Simulation summary

Within r2SCAN, Rh₂NaO₄ [Pnma] is found to have a mean Bader basin volume V_Bader of Na of 7.3 Å³, a mean Bader basin volume V_Bader of Rh of 11.4 Å³ and a mean Bader basin volume V_Bader of O of 10.8 Å³.

Within r2SCAN, Zn₂PbCs₃F₉ [P-3m1] is found to have a mean Bader basin volume V_Bader of Cs of 30.3 Å³, a mean Bader basin volume V_Bader of Pb of 20.0 Å³, a mean Bader basin volume V_Bader of Zn of 8.9 Å³ and a mean Bader basin volume V_Bader of F of 14.0 Å³.

AlAgNi₆ [P4/mmm] was studied in r2SCAN, where its mean Bader basin volume V_Bader of Ni equals 12.2 Å³, its mean Bader basin volume V_Bader of Ag equals 14.4 Å³ and its mean Bader basin volume V_Bader of Al equals 5.0 Å³.

Zn₉Au₃Y₂ [Cmcm] was studied in r2SCAN, where its mean Bader basin volume V_Bader of Y equals 16.0 Å³, its mean Bader basin volume V_Bader of Au equals 23.7 Å³ and its mean Bader basin volume V_Bader of Zn equals 14.8 Å³.

Ga₆Rh₄Y [P-6m2] was studied in r2SCAN, where its mean Bader basin volume V_Bader of Y equals 15.7 Å³, its mean Bader basin volume V_Bader of Rh equals 19.5 Å³ and its mean Bader basin volume V_Bader of Ga equals 13.9 Å³.

Within r2SCAN+rVV10, ThCe₃Cs₃Se₈ [R-3m] is found to have a mean Bader basin volume V_Bader of Cs of 39.2 Å³, a mean Bader basin volume V_Bader of Ce of 21.7 Å³, a mean Bader basin volume V_Bader of Th of 22.2 Å³ and a mean Bader basin volume V_Bader of Se of 40.4 Å³.

Within r2SCAN, Zr2PdN [Cmcm] is found to have a mean Bader basin volume V_Bader of Zr of 13.9 Å³, a mean Bader basin volume V_Bader of Pd of 21.6 Å³ and a mean Bader basin volume V_Bader of N of 12.3 Å³.

Within r2SCAN, UB₃H₁₂ [Fm-3c] is found to have a mean Bader basin volume V_Bader of U of 19.6 Å³, a mean Bader basin volume V_Bader of B of 3.5 Å³ and a mean Bader basin volume V_Bader of H of 9.8 Å³.

Al₅Ir₆Mg [Immm] was studied in r2SCAN, where its mean Bader basin volume V_Bader of Mg equals 4.5 Å³, its mean Bader basin volume V_Bader of Ir equals 22.8 Å³ and its mean Bader basin volume V_Bader of Al equals 4.2 Å³.

MgNb5O8 [P4/m] was studied in r2SCAN, where its mean Bader basin volume V_Bader of Mg equals 7.5 Å³, its mean Bader basin volume V_Bader of Nb equals 11.7 Å³ and its mean Bader basin volume V_Bader of O equals 13.4 Å³.

CuAgF₃ [P-1] was studied in r2SCAN, where its mean Bader basin volume V_Bader of Ag equals 18.0 Å³, its mean Bader basin volume V_Bader of Cu equals 8.7 Å³ and its mean Bader basin volume V_Bader of F equals 11.8 Å³.

OsNiTi₂Sb₂ [I-42d] was studied in r2SCAN, where its mean Bader basin volume V_Bader of Ti equals 11.0 Å³, its mean Bader basin volume V_Bader of Ni equals 16.2 Å³, its mean Bader basin volume V_Bader of Os equals 23.9 Å³ and its mean Bader basin volume V_Bader of Sb equals 24.0 Å³.